We ran a mean-field microkinetic model on optB88-vdW//rev-vdW-DF2 (worse than guessing on published processes) on thermal ALD of NiSi on Ni/Si-terminated NiSi(010) (axes b < a < c) from Ni(acac)2, then Si3H8 (doses: 10 Pa for 2 s then 100 Pa for 10 s, with 5 s purges, acac: acetylacetonate) (remark: this model missed its lab check; the precursor already loosens a ligand as it lands; the model has no sink for the precursor's carbon, so any that stays limits growth; saturation is unsure, as dense layers rebuild the surface; no growth of NiSi, with solid SiO2 favoured; that may be false, as this functional puts deposition too far uphill) and found that its net Ni growth per cycle at 200 °C is 0.00 atoms/nm², its net Si growth per cycle at 200 °C is 0.00 atoms/nm², its net Ni growth per cycle at 300 °C is 0.00 atoms/nm², its net Si growth per cycle at 300 °C is 0.00 atoms/nm², its net Ni growth per cycle at 400 °C is 0.00 atoms/nm² and its net Si growth per cycle at 400 °C is 0.00 atoms/nm².
When an O vacancy near the interface of SiO2 on the ±c polar faces of 4H-SiC (5.2 Å into the amorphous SiO2 from interface 1, the Si face, (0001), of 4H-SiC against SiO2, total charge 0, reaction: Si-Si + NH3 → Si-NH2 + H-Si) is calculated with RPBE (remark: one path at one site in one model; an end point may not be fully relaxed; more than one step, with one saddle converged; not checked against measurements), the activation energy of the reverse reaction is 2.11 eV.
We ran DFT-LDA on Ge-substituted perovskite BaZrO3 (1 Ge on Zr sites per 8 formula units) (stress-free, space group C2/m, pseudocubic axes a ≤ b ≤ c) (remark: not checked against measurements; its symmetry isn't settled) and found that its length of lattice vector a is 4.105 Å, its lattice constant b is 4.117 Å, its unit-cell dimension c is 4.117 Å, its V_f.u. is 69.57 Å^3, its ⟨B–X–B⟩ angle (B = octahedral cation, X = bridging anion) is 172.5 ° and its largest absolute difference between a cell angle and 90° is 0.1 °.
We ran r2SCAN+rVV10 on orthorhombic antipolar Hf0.5Zr0.5O2 (space group No. 61, Pbca) containing magnesium on 6.25% of its cation sites and charge-balancing oxygen vacancies on 3.12% of its O sites (clamped to the polar phase's (111) plane at -2% biaxial strain, in its own lowest orientation, one quasi-random Hf15Zr15Mg2O62 cell) and found that its volume/cation is 32.52 Å^3 and its half the trace of the in-plane stress tensor (tensile positive) is -7.1 GPa.
When Nb single atom on a free-standing 1H-WS2 monolayer with a single O-for-S substitution in the top S layer (at the transition state for passing through) is calculated with r2SCAN+rVV10, the height above the mid-plane of the sheet is -0.74 Å, the Bader charge of Nb is 1.42 e, the local magnetic moment on the Nb atom from Hirshfeld partitioning is 0.22 Bohr magnetons, the net spin moment is 1 Bohr magnetons, the shortest Nb-O distance is 2.02 Å and the shortest Nb-S distance is 2.30 Å.
We ran r2SCAN+rVV10 on Sn(NMe2)4 adsorbed on bare monoclinic HfO2(001) (coverage 0.95 per nm², intact) (remark: the clean slab may have lower forms) and found that its shortest Sn-O bond length between adsorbate and surface is 2.14 Å, its shortest N-Hf bond length between adsorbate and surface is 2.19 Å, its largest change in d(Sn–N) from the free to the adsorbed molecule is 0.303 Å, its largest change in d(C–N) from the free to the adsorbed molecule is 0.040 Å and its largest change in d(C–H) from the free to the adsorbed molecule is -0.011 Å.
We ran optB86b-vdW on r2SCAN geometries on vacancy-mediated migration of Mn in IrAl in #221 (on Al's site, paired with a vacancy of Al) (remark: not checked against measurements) and found that its E_b(solute–vacancy), with E_b > 0 for attraction is -0.14 eV.
When the Sc(Hf)-N(O) complex in HfZrO4 in #7 (polar orthorhombic phase, Hf and Zr in alternate (001) planes, charge +1, spin 1/2, on the O site with 2 Hf and 1 Zr at a mean 2.11 Å, about C1 symmetry, nucleus: O with 1 N at 1.39 Å, 1 Hf at 2.20 Å, 1 Sc at 2.27 Å and 1 Zr at 2.44 Å, 1.39 Å from the atom with the most spin) is calculated with r2SCAN on HSE06 geometries (remark: in a test radical the isotropic part was over 25% off the all-electron value), the ¹⁷O hyperfine coupling (A_xx + A_yy + A_zz)/3 is -23.4 MHz and the ¹⁷O anisotropic HFCC A_aniso (A∥ = A_iso + 2A_aniso) is -22.7 MHz.
We ran DFT-LDA on polar orthorhombic (Pca21) Hf0.5Zr0.5O2 with Ce on 12.5% of the cation sites ((001) film at 0% biaxial strain, one quasi-random Hf14Zr14Ce4O64 cell, uniform polarization reversal with oxygen crossing the cation planes, through Pbcm) (remark: the same calculation in r2SCAN+rVV10 missed its lab check; real films switch at far lower fields) and found that its intrinsic E_c from the steepest slope of the path (forward) is 15.8 MV/cm and its intrinsic coercive field from the maximum slope of the switching path, backward is 16.1 MV/cm.
We ran r2SCAN+rVV10 on the band of the C-C stretch of CH bonded to two C and Hf (the lower in wavenumber of 2 such; one mode per cell) at the reacting site after the step O-Hf(C5H5)(NMe2)2* → O-HfH(C5H5)(NMe2)* + MeN=CH2 (earlier: HfCp(NMe2)3 binds at O-H and loses NMe2 as HNMe2) on α-cristobalite SiO2(101) with 4.9 single silanols per nm² (1.6 nm² cell) (remark: the product may have lower forms) and found that its average interatomic distance in the bonds that stretch is 1.416 Å and its longitudinal Cartesian force constant between the bonded atoms is 29.0 eV/Å².
When a Ga atom (bonded to 4 O at 1.82 to 1.93 Å) in a-GaZnO (Ga:Zn = 2:1) (defect-free, quenched sample 4) is calculated with r2SCAN with semicore states (remark: such values missed their lab check; a learned potential made the glass), the ⁷¹Ga NMR quadrupolar coupling parameter C_Q is -25.3 MHz.
We ran DD-r2SCAN on Mg on Ga's site next to a vacancy of Ga in wurtzite GaN in P63mc (net spin 2 μB at charge +2 and 1 μB at charge +1) (remark: the same atoms are lower as another defect) and found that its (2+/1+) level relative to the valence band maximum is 0.79 eV and its (2+/1+) level's depth below the conduction band minimum is 2.90 eV.
When SiH3SiH2SiH2 adsorbed on the Si-precovered (13.7 nm⁻²), Co/Si-terminated (100) surface of CoSi (1.17 nm² cell) is calculated with rev-vdW-DF2 (remark: this method missed its lab check on clean surfaces), the formation energy w.r.t. SiH4(g) + H2(g) is -0.97 eV.
When solid Na(C10H20O5)(hfac) (C10H20O5 has SMILES C1COCCOCCOCCOCCO1) (molecular crystal, space group P-1, 2 formula units per primitive cell, an ordered model of a disordered crystal) is calculated with r2SCAN+rVV10//rev-vdW-DF2 (remark: the same calculation in rev-vdW-DF2 missed its lab check on differences between like compounds; melting and decomposition are ignored), the log10 of the vapor pressure in Pa at 25 °C is -9.3, the log10 of the vapor pressure in Pa at 125 °C is -2.2, the log10 of the vapor pressure in Pa at 175 °C is 0.1, the log10 of the vapor pressure in Pa at 225 °C is 1.9 and the subl. temp. (VP = 1 mmHg) is 503 K.
When an H atom (neighbours Zn at 1.73 Å (which has 4 O), In at 1.83 Å (4 O); nearest O at 2.24 and 2.63 Å) at an O vacancy with one H 2.6 Å away (charge 0; as H on metal; the missing O was bonded to 3 In and 1 Zn; the metals nearest to the vacant site are In at 1.8 Å, Zn at 1.9 Å, In at 2.2 Å, In at 2.7 Å and In at 3.4 Å) in a-InZnO (In:Zn = 2:1) is calculated with HSE06 on r2SCAN geometries (remark: a learned potential made the glass; the structure isn't a minimum in HSE06; it may ionize in a larger cell; this form is never the stable one in HSE06), the integrated s spin density within the atom's PAW sphere is 0.010 electrons.
When HBr adsorbed on fluorinated rutile GeO2(110), with 5.6 terminal F and 5.6 bridging F per nm² (coverage 0.93 per nm², intact) is calculated with r2SCAN+rVV10 (remark: not checked against measurements; depends on the slab's thickness), the adsorption energy, defined as E(adsorbate/surface) − E(surface) − E(free adsorbate) is -0.27 eV.
When a surface Cl atom (bonded to C of the adsorbate; 0.8 Å above the adsorbate-free surface's top heavy atom) beside reacted CF2 (turned into CClF2 (with Cl from the slab, on Si)) on chlorine-terminated silicon (111) with one chlorine atom on each outermost silicon atom (coverage 0.87 per nm²) is calculated with r2SCAN on r2SCAN+rVV10 geometries (remark: other products may be lower), the Cl Bader charge (ground state) is -0.19 e and the net Bader charge of the core-ionized chlorine atom, core-hole charge included is 0.29 e.
When the reaction HCOOH* → COOH* + H* on Mo(110) precovered with 1.8 CH2CHCHCH2 per nm² (1.12 nm² cell) is calculated with rev-vdW-DF2 (remark: this method missed its lab check on clean surfaces' barriers; the layer has a lower arrangement that the search missed; the barrier may be too high, as the path starts above the reactants' lowest state), the E_a from the adsorbed reactant is 0.33 eV, the E_TS − E(separately adsorbed products) is 1.00 eV and the transition-state energy relative to that on the clean surface, both referenced to the gas phase is -0.03 eV.
We ran r2SCAN+rVV10 on a surface Ga atom (bonded to H and 3 O; level with the adsorbate-free surface's top heavy atom) beside reacted trisilylamine (split into H8NSi3 (on Ga and O) and H (on Ga)) on clean (010) surface of β-Ga2O3 (coverage 0.73 per nm²) (remark: the surface is metastable, as it has a lower form; other products may be lower) and found that its interatomic distance between bonded Ga and H atoms is 1.53 Å, its Ga-O bond length (min) is 1.83 Å and its maximum bond distance r_max(Ga–O) is 1.98 Å.
We ran rev-vdW-DF2 on atomic O adsorbed on Al/Rh-terminated RhAl(110) precovered with 8.9 O per nm² (1.01 nm² cell) (remark: the surface itself rearranges; the layer rearranges into a higher form than its reference, and a lower one may exist; may include a further rebuilding of the surface) and found that its net Bader charge of the adsorbate is -1.51 e, its work function shift upon adsorption is -0.07 eV and its ω_max of the adsorbate (harmonic) is 643 cm⁻¹.
We ran ωB97M-V//ωB97X-D3(BJ) on the gas-phase dissociative electron attachment e⁻ + AsH(NEtMe)2 → As(NEtMe)2 + H⁻ (remark: not checked against measurements) and found that its reaction threshold energy from thermochemistry at 0 K is 2.10 eV.
When the gas-phase ligand exchange Rh(hfac)(CO)2 + BH3 → RhH(CO)2 + BH2OC(CF3)(CHC(CF3)(O)) (hfac: hexafluoroacetylacetonate) is calculated with transition-state theory with Eckart tunneling on r2SCAN-D4//ωB97X-D3(BJ) (remark: not checked against measurements; one step's saddle wasn't found in DFT; overstated, as the saddle lies below the reactants), the log10 of the high-pressure-limit rate constant (cm³ molecule⁻¹ s⁻¹) at 100 °C is -9.5, the log10 of the high-pressure-limit rate constant (cm³ molecule⁻¹ s⁻¹) at 200 °C is -9.7, the log10 of the high-pressure-limit rate constant (cm³ molecule⁻¹ s⁻¹) at 300 °C is -10.3 and the log10 of the high-pressure-limit rate constant (cm³ molecule⁻¹ s⁻¹) at 400 °C is -10.7.
When a Ga atom (bonded to 4 O; 2.57 Å from the defect) at interstitial H (charge -1; as a hydroxyl; nearest metals In at 2.4 Å, Zn at 2.4 Å, In at 2.5 Å, Ga at 2.6 Å and In at 3.1 Å) in a-InGaZnO (In:Ga:Zn = 3:2:1) is calculated with LAK on r2SCAN geometries (remark: such values missed their lab check; a learned potential made the glass; metals trap two of the electrons, and in HSE06 such forms are almost never as stable as charge +1), the ⁷¹Ga NMR quadrupolar coupling parameter C_Q is 13.7 MHz.
We ran rev-vdW-DF2 on an adatom of N on free-standing monolayer WSi2N4 (remark: such values missed their lab check) and found that its (1+/0) level relative to the valence band maximum is -0.58 eV, its (1+/0) level's depth below the conduction band minimum is 2.66 eV, its absolute (+1/0) transition level (vacuum level = 0) is -5.93 eV, its (0/1−) level relative to the valence band maximum is 0.78 eV, its (0/1−) level's depth below the conduction band minimum is 1.29 eV and its absolute (0/-1) transition level (vacuum level = 0) is -4.56 eV.
When the point defect Nb(Al) in B3 AlSb is calculated with HSE (remark: spin-orbit coupling matters here, and is left out; less sure for a partly filled d or f shell; a charge may not be stable), the (1+/0) level relative to the valence band maximum is 0.07 eV, the (1+/0) level's depth below the conduction band minimum is 1.68 eV, the (1−/2−) level relative to the valence band maximum is 1.67 eV and the (1−/2−) level's depth below the conduction band minimum is 0.09 eV.
When an In atom (bonded to 5 O; 3.38 Å from the defect) at an O vacancy holding two H (charge 0; as two H on metals; the missing O was bonded to 4 In; nearest metals In at 2.2 Å, In at 2.2 Å, In at 2.2 Å, In at 2.4 Å and In at 3.7 Å) in amorphous In-Ga oxide (In:Ga = 3:1) is calculated with r²SCAN (remark: such values missed their lab check, which had only other elements; a learned potential made the glass), the ¹¹⁵In quadrupolar coupling constant C_Q is 209 MHz and the η_Q is 0.48.
We ran HSE on an O vacancy near the interface of HfO2/SiO2 on Si0.75Ge0.25(001) strained to Si (2.5 Å into the amorphous SiO2 from interface 1, the upper (001) face of Si0.75Ge0.25 against SiO2, at a site bonded to 2 Si) (remark: one site in one model; one charge is only metastable; this method missed its lab check; includes rebonding) and found that its ΔQ between the relaxed geometries of charge states +2 and 0 is 18.4 amu^½ Å.
We ran rev-vdW-DF2 on the reaction Rh(hfac)(CO)2* → Rh(CO)2* + hfac* on Rh(211) precovered with 5.6 Al per nm² (1.78 nm² cell, hfac: hexafluoroacetylacetonate) (remark: DFT didn't follow the whole path) and found that its transition-state Rh–O bond length for the bond being broken is 2.60 Å, its ν_imag of the transition state (magnitude, slab frozen) is 51 cm⁻¹, its net atomic Bader charges summed over the adsorbate in the transition state is -2.47 e and its ΔE_ZPE‡ for the forward reaction is -0.09 eV.
When the reaction of Si(NH2)3-N(SiH3)2 (cluster model of silicon nitride) with H2O2 in water that cleaves the Si-N bond of the cluster while leaving the O-O bond of H2O2 intact (3 further explicit waters, etchant at 1 mol/L, associative path) is calculated with ωB97M-V/SMD//B3LYP-D4 (remark: this method missed its lab check), the relative electronic energy of intermediate 3 (adduct, separated reactants as zero) is -96.6 kJ/mol and the ΔE_el(separated reactants → product complex) is -90.1 kJ/mol.
We ran ωB97M-V//ωB97X-D3(BJ) on the post-reaction complex for the gas-phase ligand metathesis MoBr4 + Al(CH3)3 → Mo(CH3)Br3 + Al(CH3)2Br (triplet) (remark: not checked against measurements) and found that its enthalpy relative to the separated reactants at 298 K is -136.0 kJ/mol.
We ran r²SCAN on the Li(i)-C(As) complex in cubic GaAs (charge 0, C3v symmetry, local vibrational mode: the 3rd highest of 4, 2-fold degenerate) and found that its harmonic wavenumber is 401 cm⁻¹, its harmonic frequency calculated in the 64-atom host supercell with one k-point is 419 cm⁻¹ and its harmonic mode frequency ω (defect Li as ⁶Li instead of ⁷Li) is 430 cm⁻¹.
When lone rhenium atom on a free-standing one-layer 1H-WS2 membrane with a small pore of two neighbouring missing S columns (where it lands, in a periodic sheet of 77 atoms) is calculated with HSE06+rVV10 on r2SCAN+rVV10 geometries, the highest occupied level relative to vacuum on the atom side is -5.49 eV and the E_LUMO vs. vacuum level on the side with the atom is -4.46 eV.